DFT results

r2SCAN+rVV10 predicts that the band of the C-C stretch of CH3 bonded to C (mixed with the N-C stretch of CH2 bonded to C and N; the lower in wavenumber of 2 such; one mode per cell) at the reacting site before the step (O)2Hf(NEtMe)2* + H2O → (O)2Hf(NEtMe)(OH)* + HNEtMe (earlier: Hf(NEtMe)4 binds at O-H and loses NEtMe as HNEtMe, then the grafted group loses NEtMe as HNEtMe to another O-H) on a-SiO2 terminated by OH at an areal density of 4.1 nm⁻² (1.5 nm² surface cell) (remark: such values missed their lab check in r2SCAN+rVV10; one small patch, and a learned potential made the glass) has a harmonic wavenumber of 898 cm-1 and a harmonic wavenumber with D in place of H of 744 cm-1.